[DFT (PBEsol)] α-Al2O3 in R-3c: O-Al bond length (2 nearest Al atoms) = 1.86 Å, force constant k of the O–Al stretch (2 nearest Al atoms) = 6.4 eV/Å², O–Al distance (3rd to 4th nearest Al atoms) = 1.97 Å, k_stretch(O–Al) for the 3rd–4th nearest Al = 1.6 eV/Å²
[HSE06 hybrid DFT] zinc blende aluminum arsenide in F-43m, cubic, O_{i} center, defect charge of -2: O-Al bond length (4 nearest Al atoms) = 1.98 Å, force constant k of the O–Al stretch (4 nearest Al atoms) = 1.6 eV/Å², O-As bond length (6 nearest As atoms) = 2.98 Å, force constant k of the O–As stretch (6 nearest As atoms) = 2.6 eV/Å²
[HSE06 hybrid DFT] zinc blende aluminum phosphide, O_{i} center, defect charge of -2: O-Al bond length (4 nearest Al atoms) = 1.96 Å, force constant k of the O–Al stretch (4 nearest Al atoms) = 2.1 eV/Å², O-P bond length (6 nearest P atoms) = 2.88 Å, force constant k of the O–P stretch (6 nearest P atoms) = 3.0 eV/Å²